{"compound": "MnKP", "space_group": "P4/nmm, tetragonal", "system": "(100) slab, film thickness 5.7 Å", "method": "DFT-PBE", "remark": "not the ground state", "magnetic moment per atom [Bohr magnetons per atom]": 0.85}
{"compound": "L21 Co₂MnGe", "method": "DFT-PBE", "magnetic moment per atom [Bohr magnetons per atom]": 1.25, "observed": "saturation moment per atom = 1.27 μB (magnetisation measurement)"}
{"compound": "TiBrCl", "space_group": "P4/nmm", "method": "HSEsol", "magnetic moment per atom [Bohr magnetons per atom]": 0.67}
{"compound": "2H-barium manganite", "space_group": "P6₃/mmc, hexagonal", "method": "DFT-PBEsol", "remark": "not the ground state", "magnetic moment per atom [Bohr magnetons per atom]": 0.60}
{"compound": "MnPt", "space_group": "P4/mmm, tetragonal", "system": "(101) slab, film thickness 8.9 Å", "method": "DFT (r2SCAN)", "remark": "not the ground state", "magnetic moment per atom [Bohr magnetons per atom]": 2.30}
{"compound": "PdNi", "system": "(100) film, about 13 Å thick ({111} on the underlying cubic axes)", "method": "DFT-PBEsol", "magnetic moment per atom [Bohr magnetons per atom]": 0.55}
{"compound": "Al₈Cu₃Pt₂Co₃", "space_group": "Pmm2, orthorhombic", "method": "LDA (VWN)", "magnetic moment per atom [Bohr magnetons per atom]": 0.04}
{"compound": "FeMnV₂", "space_group": "P4/mmm, tetragonal", "method": "DFT-PBE", "magnetic moment per atom [Bohr magnetons per atom]": 0.15}
{"compound": "Ni", "system": "(0001) film, about 10 Å thick", "method": "DFT (r2SCAN)", "magnetic moment per atom [Bohr magnetons per atom]": 0.74}
{"compound": "Bh PtCo", "system": "(11-20) slab, film thickness 8.0 Å", "method": "DFT-PBEsol", "magnetic moment per atom [Bohr magnetons per atom]": 1.16}
{"compound": "MnFeO2", "space_group": "I41/amd", "method": "DFT-PBEsol", "magnetic moment per atom [Bohr magnetons per atom]": 2.17}
{"compound": "Mn₂BaP₂", "system": "(101)-oriented film, around 7 angstroms thick, outermost phosphorus swapped out for antimony", "method": "DFT-PBEsol", "magnetic moment per atom [Bohr magnetons per atom]": 0.90}
{"compound": "CuCo", "space_group": "P4/mmm, tetragonal", "method": "DFT-PBE", "magnetic moment per atom [Bohr magnetons per atom]": 0.85}
{"compound": "CoW", "space_group": "P-6m2, hexagonal", "system": "(11-20) slab, film thickness 4.0 Å", "method": "DFT-PBEsol", "magnetic moment per atom [Bohr magnetons per atom]": 0.63}
{"compound": "tetrataenite (FeNi)", "system": "(110) slab, film thickness 5.2 Å", "method": "DFT-PBEsol", "magnetic moment per atom [Bohr magnetons per atom]": 1.73}
{"compound": "NiPt₅V₂Si₈", "space_group": "Pm, monoclinic", "method": "revTPSS", "magnetic moment per atom [Bohr magnetons per atom]": 0.18}
{"compound": "CoFe₂Mn", "space_group": "P4mm, tetragonal", "system": "(110) slab, film thickness 5.9 Å", "method": "DFT (r2SCAN)", "magnetic moment per atom [Bohr magnetons per atom]": 2.67}
{"compound": "MnCrIr6Si8", "space_group": "R3", "method": "DFT-PBEsol", "magnetic moment per atom [Bohr magnetons per atom]": 0.17}
{"compound": "Ca2TiRuO6", "space_group": "P4/mmm", "method": "DFT-PBEsol", "magnetic moment per atom [Bohr magnetons per atom]": 0.02}
{"compound": "Fe₂MoB₄", "space_group": "Immm, orthorhombic", "system": "(001) slab, film thickness 12.5 Å", "method": "WC", "magnetic moment per atom [Bohr magnetons per atom]": 0.34}
{"compound": "FeTlCs₂F₆", "space_group": "Fm-3m, cubic", "method": "DFT-PBE", "magnetic moment per atom [Bohr magnetons per atom]": 0.50}
{"compound": "FeMgF₄", "system": "(100)-oriented film, ~10 Å thick ({110} of the parent tetragonal lattice), outermost F replaced by Cl", "method": "revPBE", "magnetic moment per atom [Bohr magnetons per atom]": 0.67}
{"compound": "VMnO₃", "space_group": "R3c, rhombohedral", "method": "DFT-PBEsol", "magnetic moment per atom [Bohr magnetons per atom]": 1.19}
{"compound": "FeO", "space_group": "P42/mmc", "system": "(101) surface, 9.9 Å film", "method": "LDA+U", "remark": "not the ground state", "magnetic moment per atom [Bohr magnetons per atom]": 2.00}